Calculated properties

Calculations on HoFeO3 (Pnma) with GGA-PBE (remark: of the electrons alone, at long wavelengths) yield a refractive index of 3.43 and a Δn of 0.224. As measured, it has a size of the birefringence of 0.042 (orthorhombic perovskite, at 633 nm).